{"formula": "epsilon-FeSi", "sg": "P213", "case": "-4.5% biaxial strain in the (110) plane, other dimensions held", "xc": "HSE06", "avg. NN distance r_NN [Å]": 2.180, "d_min(Fe–first shell) [Å]": 2.159, "distance from iron to the furthest atom in its first coordination sphere [Å]": 2.660}
{"formula": "BaCaScTiO6", "sg": "F-43m", "case": "on the lattice of BaSrScTiO6", "xc": "r²SCAN", "avg. NN distance r_NN [Å]": 2.152, "avg. NN distance at the Ca site (12 neighbors) [Å]": 2.861}